Crystal  Symmetry  System  Theory  Result
orthorhombic Ag$_{2}$CrO$_{3}$  No. 52  -  PBE+U  atomic volume 12.6 Å³ per atom
monoclinic Fe$_{3}$RhNi$_{8}$  No. 12  -  DFT-PBEsol  average of the 12 shortest interatomic distances from the Rh site 2.509 angstrom
monoclinic C$_{2}$H$_{6}$Hg$_{2}$O$_{6}$Se$_{2}$  No. 15  at a pressure of 6 GPa  rVV10  calculated band gap 1.56 eV
tetragonal Al$_{7}$PSb$_{6}$  No. 119  under uniaxial strain of +1.5% in the [100] direction, other dimensions fixed  SCAN  calculated minimum direct energy gap 1.005 eV
orthorhombic Ba$_{3}$Ti$_{2}$O$_{7}$  No. 44  (010) in-plane biaxial strain of -1%  DFT-r2SCAN  electron effective mass m* 0.74 m₀
monoclinic C$_{15}$H$_{7}$Cl$_{2}$N$_{4}$O$_{2}$  No. 14  at a pressure of 2 GPa  rev-vdW-DF2  hole effective mass (harmonic mean over directions) 0.840 m₀
monoclinic HfTaTi$_{2}$O$_{8}$  No. 12  (001) in-plane biaxial strain of +3%  DFT-r2SCAN  longest O bond length in the first coordination shell 2.099 angstrom; out-of-plane strain normal to (001) -3.638 %
Li2AgTaSe2S2  Fmm2  -  DFT-r2SCAN  enthalpy of formation -1.02 eV atom⁻¹